r2SCAN gives Ta₂ZnAl (space group Amm2) an imaginary part of the interband dielectric function at 3 eV of 16 and an imaginary part of the interband dielectric function at 5 eV of 12. r2SCAN gives La₂SnSi₂ (space group P4/mbm) an imaginary part of the interband dielectric function at 3 eV of 14 and an imaginary part of the interband dielectric function at 5 eV of 8.3. r2SCAN gives Hf₂NiZn₃ (space group Pmm2) an imaginary part of the interband dielectric function at 3 eV of 12 and an imaginary part of the interband dielectric function at 5 eV of 11. r2SCAN gives Ag₃Te (space group I4/mmm) an imaginary part of the interband dielectric function at 3 eV of 12 and an imaginary part of the interband dielectric function at 5 eV of 6.7. r2SCAN predicts that Sc₆Ge₂Se₃S (space group C2/m) has an imaginary part of the interband dielectric function at 0.5 eV of 6.5, an imaginary part of the interband dielectric function at 0.75 eV of 6.2, an imaginary part of the interband dielectric function at 1 eV of 6.1, an imaginary part of the interband dielectric function at 1.25 eV of 8.6, an imaginary part of the interband dielectric function at 1.5 eV of 10 and an imaginary part of the interband dielectric function at 2 eV of 12. r2SCAN gives TmCuAl (space group P6̄2m) an imaginary part of the interband dielectric function at 3 eV of 13 and an imaginary part of the interband dielectric function at 5 eV of 6.7. r2SCAN predicts that LaCu₉Ag₂ (space group R3̄m) has an imaginary part of the interband dielectric function at 0.5 eV of 139, an imaginary part of the interband dielectric function at 0.75 eV of 65, an imaginary part of the interband dielectric function at 1 eV of 40, an imaginary part of the interband dielectric function at 1.25 eV of 30, an imaginary part of the interband dielectric function at 1.5 eV of 23 and an imaginary part of the interband dielectric function at 2 eV of 13. r2SCAN predicts that LaPtBN (space group P4/nmm) has an imaginary part of the interband dielectric function at 0.5 eV of 31, an imaginary part of the interband dielectric function at 0.75 eV of 22, an imaginary part of the interband dielectric function at 1 eV of 14, an imaginary part of the interband dielectric function at 1.25 eV of 8.4, an imaginary part of the interband dielectric function at 1.5 eV of 6.7 and an imaginary part of the interband dielectric function at 2 eV of 5.1.